r²SCAN+rVV10 run on 3C-Ag (111) on trigonal MgI2 (0001), coincidence cell 2 finished: shortest interfacial contact distance = 3.25 Å, dipole potential step across the interface = 0.964 eV
r²SCAN+rVV10 run on rhombohedral CuAlO2 (01-12) on cubic C (100) finished: shortest interfacial contact distance = 1.41 Å
r²SCAN+rVV10 run on hexagonal Co (0001) on trigonal MgI2 (0001) finished: shortest interfacial contact distance = 2.80 Å, dipole potential step across the interface = 1.79 eV
r²SCAN+rVV10 run on tetragonal NbRu (101) on tetragonal CsN3 (112) finished: shortest interfacial contact distance = 1.94 Å, dipole potential step across the interface = 2.90 eV